Computed values

B3-type GaN with Er at 8.33% cation-site occupancy, stress-free, Ga₄₄Er₄N₄₈ SQS supercell, one configuration by DFT-r2SCAN (remark: not checked against measurements) → a lattice parameter 4.557 Å
o-Hf₀.₅Zr₀.₅O₂ (Pca2₁, polar) with 1.56% of O sites vacant and uncompensated, (111) film, -2% biaxial strain, one Hf₁₆Zr₁₆O₆₃ SQS by HSE06 on r²SCAN+rVV10 geometries (remark: not checked against measurements) → calculated energy band gap (counting any defect levels) 2.37 eV
reaction TaCl5(g) + 3/2 Si3H8(g) → TaSi2(s) + 5/2 SiCl2(g) + 6 H2(g) by rev-vdW-DF2 (remark: this method missed its lab check, putting depositions too far uphill) → ΔE_elec of reaction 1.43 eV, Gibbs free energy of reaction at 200 °C and 1 bar partial pressure of each gas -2.19 eV, Gibbs free energy of reaction at 300 °C and 1 bar partial pressure of each gas -2.86 eV, Gibbs free energy of reaction at 400 °C and 1 bar partial pressure of each gas -3.54 eV
OH + Cl⁺ + 2e⁻ channel in the electron ionization of gas-phase HOCl by CCSD(T)//ωB97X-D3(BJ) (remark: not checked against measurements) → thermodynamic threshold energy at 0 K 15.20 eV
amorphous Al₃O₃N network, reaction Al-O + H2O → Al-OH + H-O of one molecule with one Al-O bond, lowest obtained in a survey of bonds of the same type by r²SCAN+rVV10 (remark: this method missed its lab check on reaction energies; a learned potential made the glass; the search is unsure in glasses with a metal) → product-state energy with the free molecule plus empty glass as the zero of energy (negative = more stable) -1.03 eV
W (Im-3m), interstitial H, most stable site, H next to 4 W by DFT-r2SCAN → ħω_min of the three H normal modes (frozen host) 145 meV, H vibrational energy ħω (middle of three modes, frozen host lattice) 192 meV, highest vibrational mode energy ħω of H (host atoms fixed) 192 meV
amorphous In-Ga-Zn oxide (In:Ga:Zn = 1:3:6), Ga atom (with a share of the trapped electrons; neighbours O at 1.82, 1.85 and 1.91 Å; nearest metal Zn at 2.59 Å; 1.65 Å from the defect) at an O vacancy (charge 0; the missing O was bonded to 2 Ga and 2 Zn; nearest metals Ga at 1.4 Å, Ga at 1.6 Å, Zn at 2.1 Å, Zn at 2.5 Å and Zn at 3.3 Å) by r²SCAN ΔSCF (remark: not checked against measurements; a learned potential made the glass) → ΔEB(Ga 2p) with respect to the pristine-film Ga average -0.55 eV
amorphous InGaO_x (In/Ga = 1/5), Ga atom (bonded to 4 O at 1.83 to 1.97 Å), quenched sample no. 2, free of defects by HSE06 on r²SCAN geometries (remark: such values missed their lab check; a learned potential made the glass) → C_Q (e²qQ/h) of ⁷¹Ga 19.3 MHz
F-covered Mo(110) at a coverage of 7.2 F atoms/nm², starting from the clean surface, removal of one surface atom as MoF6(g), surface unit cell of 0.84 nm² by RPBE//r²SCAN+rVV10 (remark: not checked against measurements; an upper bound) → energy required for removal at the least strongly held site found, any ligands being taken from the surface 6.30 eV
the aqueous cleavage of the Si-N bond of Si(NH2)2(OH)-NHSiH3 (a cluster model of silicon nitride) by HF with H3O⁺, 3 further explicit waters, etchant at 1 mol/L, its parts already together, associative path by ωB97M-V/C-PCM//B3LYP-D4 (remark: this method missed its lab check; probably overstates the barrier, as another protonated group would leave first; ωB97M-V's Si-N barriers are far below those from measured etch rates) → Gibbs free energy barrier at 25 °C (largest rise from the reactants or any preceding minimum) 40.5 kJ/mol, base-10 logarithm of the per-bond Eyring rate in s⁻¹ at 25 °C and a pre-associated etchant concentration of 1 mol L⁻¹ 5.7
polar orthorhombic (Pca21) ZrO₂ with Gd on 6.25% of the cation sites and Nb on 6.25% of the cation sites, stress-free, Zr₂₈Gd₂Nb₂O₆₄ SQS supercell, one configuration by r²SCAN+rVV10 → average Bader charge of Gd 2.21 e, average Bader charge of Zr 2.69 e, average Bader charge of Nb 2.88 e, average Bader charge of O -1.34 e
electron ionization of gaseous CdS with loss of a neutral sulfur atom to leave Cd⁺ + 2e⁻ by r²SCAN-D4//ωB97X-D3(BJ) (remark: not checked against measurements) → thermodynamic threshold energy at 0 K 10.03 eV